Calculated properties

diamond cubic Si (Fd-3m), (N_i + N_i) complex, charge 0, C2h symmetry, local vibrational mode: the 2nd highest of 8, shared by the defect's N and N by RPBE at r²SCAN's lattice -> harmonic wavenumber (64-site cell, one k-point) 952 cm-1
α-cristobalite SiO2(101) with 4.9 single silanols per nm², band of the scissor of CH2 bonded to two C (mixed with the antisymmetric deformation of CH3 bonded to O; antisymmetric deformation of CH3 bonded to C; 2 modes per cell) at the reacting site after the step O-H* + Si(nPr)(OMe)3 → O-Si(nPr)(OMe)2* + MeOH, 1.6 nm² cell by r²SCAN+rVV10 (remark: such values missed their lab check in r2SCAN+rVV10; the product may have lower forms) -> harmonic wavenumber (intensity-weighted mean) 1486 cm-1, harmonic wavenumber with D in place of H 1082 cm-1